When a Ge dangling bond (backed by two Ge and one O) near the interface of GeO2 on Ge(001) (0.9 Å into the Ge from interface 1, total charge 0, reaction: Ge-H + NH3 → Ge-NH2 + H2) is calculated with HISS + transition-state theory with a kT/h prefactor (remark: one path at one site in one model; the bonds that change differ from those named; an end point may not be fully relaxed; may include a change elsewhere in the stack; more than one step, with one saddle converged; not checked against measurements), the log10(k_rev/s⁻¹) with zero-point energy correction at 125 °C is -13.5 and the log10(k_rev/s⁻¹) with zero-point energy correction at 400 °C is -2.5.